When the reaction Si-N + CH3OH → Si-OCH3 + H-N of one molecule with one Si-N bond in a-SiCN:H with 39 at.% H (modeled as Si36N22C28H54) (at one 1.72 Å bond picked as typical, with the attacked Si bonded to 2 N and 2 C, and the leaving N to 3 Si at angles of 113° and 121° to the bond, with the molecule beside it, before it reacts) is calculated with r²SCAN+rVV10 (remark: the glass is a bond-switching model), the internuclear distance r between the attacked silicon and the leaving nitrogen is 1.72 angstrom, the distance between the attacked Si and the O of the molecule is 5.50 angstrom, the distance d(O–H) between the molecule's O and the H being transferred is 0.97 angstrom and the distance between the leaving N and the transferred H is 5.65 angstrom.